First-principles data

r²SCAN+rVV10 predicts that a surface Si atom (bonded to 3 N, and to N of the adsorbate; 0.3 Å below the adsorbate-free surface's top heavy atom) beside intact adsorbed N2H4 on clean (0001) surface of β-Si3N4 (adsorbed at a surface density of 0.67 × 10¹⁴ per cm²) (remark: the surface is metastable, as it has a lower form) has a shortest Si–N bond of 1.62 Å, a max. Si-N bond distance of 1.80 Å and a length of the Si-N bond to the adsorbed species of 1.84 Å.